Calculated properties

monoclinic ZrO2 in P21/c, Nb on Zr's site next to a vacancy of O, charge -2, spin 1/2, on the O site with 4 Zr at a mean 2.21 Å, about C1 symmetry, nucleus: Zr with 6 O at 2.11 to 2.24 Å, 3.12 Å from the atom with the most spin
functional: PBEsol on HSE06 geometries
net spin within the atom's Voronoi cell: 0.042 electrons

monoclinic HfO2 in P21/c, Ba on Hf's site next to a vacancy of O, charge -3, spin 1/2, on the O site with 3 Hf at a mean 2.08 Å, about C1 symmetry, nucleus: Hf with 6 O at 2.15 to 2.41 Å, with the most spin
functional: DD-PBE0 on HSE06 geometries
net spin within the atom's Voronoi cell: 0.392 electrons

zinc-blende SiC, gold substitutional on silicon, 3C polytype, charge 0, spin 3/2, about Td symmetry, nucleus: Si with 4 C at 1.89 Å, 5.34 Å from the atom with the most spin, mean of 12 alike
functional: r²SCAN on HSE06 geometries
net spin within the atom's Voronoi cell: 0.000 electrons

diamond cubic Si in Fd-3m, #227, substitutional gallium adjacent to manganese at an interstitial site, charge 0, spin 2, about Cs symmetry, nucleus: Si with 4 Si at 2.33 to 2.36 Å, 4.82 Å from the atom with the most spin, mean of 2 alike
functional: PBEsol on HSE06 geometries
net spin within the atom's Voronoi cell: 0.027 electrons

ordered Hf0.5Zr0.5O2 in Pc, #7, gallium substitutional on hafnium adjacent to a missing oxygen atom, polar orthorhombic phase, Hf and Zr in alternate (001) planes, charge -2, spin 1/2, on the O site with 2 Hf and 1 Zr at a mean 2.11 Å, about C1 symmetry, nucleus: Hf with 6 O at 2.03 to 2.33 Å, 3.3 Å from the atom with the most spin
functional: DD-PBE0 on HSE06 geometries
net spin within the atom's Voronoi cell: 0.101 electrons